Computed values

gaseous WFCl3⁺, doublet, cation of: trichlorofluorotungsten by ωB97X-D3(BJ) → Hirshfeld charge of the tungsten atom 0.81 e, Hirshfeld charge of the fluorine atom -0.09 e, lowest Hirshfeld (stockholder) charge at any one chlorine centre 0.09 e, most positive chlorine Hirshfeld atomic charge 0.10 e, Hirshfeld spin population ρ_spin(W) 0.72, Hirshfeld spin population ρ_spin(F) 0.04
gaseous W(CO)4, name: tetracarbonyltungsten by ωB97X-D3(BJ) → Hirshfeld charge of the tungsten atom 0.29 e, lowest sum of C and O Hirshfeld charges within one carbonyl ligand -0.12 e, most positive Hirshfeld charge on a single CO ligand -0.03 e
gaseous WS3⁻, doublet, anion of: tungsten trisulfide by ωB97X-D3(BJ) → Hirshfeld charge of the tungsten atom 0.24 e, Hirshfeld charge per S atom -0.41 e, Hirshfeld spin population ρ_spin(W) 1.08, Hirshfeld spin population on each S atom -0.03
gaseous WPhCl5⁺, doublet, cation of: pentachloro(phenyl)tungsten by ωB97X-D3(BJ) → Hirshfeld charge of the tungsten atom 0.59 e, Hirshfeld charge on the phenyl ligand 0.43 e, lowest Hirshfeld (stockholder) charge at any one chlorine centre -0.01 e, most positive chlorine Hirshfeld atomic charge 0.01 e, Hirshfeld spin population ρ_spin(W) 0.03, Hirshfeld spin population on the phenyl ligand 0.73
gaseous WCl3(OH), name: trichloro(hydroxo)tungsten by ωB97X-D3(BJ) → Hirshfeld charge of the tungsten atom 0.55 e, lowest Hirshfeld (stockholder) charge at any one chlorine centre -0.17 e, most positive chlorine Hirshfeld atomic charge -0.14 e, Hirshfeld charge of the hydroxo ligand -0.10 e, Hirshfeld spin population ρ_spin(W) 1.52, minimum Hirshfeld atomic spin population ρ_s(Cl) 0.11
gaseous WF3Cl⁺, doublet, cation of: chlorotrifluorotungsten by ωB97X-D3(BJ) → Hirshfeld charge of the tungsten atom 1.10 e, Hirshfeld charge per F atom -0.08 e, Hirshfeld charge of the chlorine atom 0.13 e, Hirshfeld spin population ρ_spin(W) 0.77, Hirshfeld spin population on each F atom 0.04, Hirshfeld spin population ρ_spin(Cl) 0.09
gaseous WOF4(OMe2), name: (dimethyl ether)tetrafluorooxotungsten by ωB97X-D3(BJ) → Hirshfeld charge of the tungsten atom 0.89 e, Hirshfeld charge of the lone O atom attached to the central W atom -0.28 e, Hirshfeld charge per F atom -0.20 e, Hirshfeld charge on the dimethyl ether ligand 0.21 e
gaseous WO2F2⁻, doublet, anion of: difluorodioxotungsten by ωB97X-D3(BJ) → Hirshfeld charge of the tungsten atom 0.58 e, Hirshfeld charge per O atom -0.47 e, Hirshfeld charge per F atom -0.33 e, Hirshfeld spin population ρ_spin(W) 0.85, Hirshfeld spin population on each O atom 0.01, Hirshfeld spin population on each F atom 0.07
gaseous WO(NMe2)⁻, triplet, anion of: (dimethylamido)oxotungsten by ωB97X-D3(BJ) (remark: a ground state's spin is unsure) → Hirshfeld charge of the tungsten atom -0.16 e, Hirshfeld charge of the oxygen atom -0.49 e, q_Hirshfeld(NMe2) -0.35 e, Hirshfeld spin population ρ_spin(W) 1.99, Hirshfeld spin population ρ_spin(O) -0.02, sum of Hirshfeld atomic spin populations over the dimethylamido ligand 0.03
gaseous WOF4(OMe2)⁻, doublet, anion of: (dimethyl ether)tetrafluorooxotungsten by ωB97X-D3(BJ) → Hirshfeld charge of the tungsten atom 0.61 e, Hirshfeld charge of the lone O atom attached to the central W atom -0.39 e, Hirshfeld charge per F atom -0.31 e, Hirshfeld charge on the dimethyl ether ligand 0.02 e, Hirshfeld spin population ρ_spin(W) 0.83, Hirshfeld spin population ρ_spin of the single-atom O substituent on the central W -0.03
gaseous WOS2⁻, doublet, anion of: oxodisulfidotungsten by ωB97X-D3(BJ) → Hirshfeld charge of the tungsten atom 0.35 e, Hirshfeld charge of the oxygen atom -0.42 e, Hirshfeld charge per S atom -0.47 e, Hirshfeld spin population ρ_spin(W) 1.05, Hirshfeld spin population ρ_spin(O) -0.01, Hirshfeld spin population on each S atom -0.02
gaseous W(SiMe3)F5, name: pentafluoro(trimethylsilyl)tungsten by ωB97X-D3(BJ) → Hirshfeld charge of the tungsten atom 0.79 e, Hirshfeld charge on the trimethylsilyl ligand 0.15 e, lowest Hirshfeld (stockholder) charge at any one fluorine centre -0.20 e, most positive fluorine Hirshfeld atomic charge -0.18 e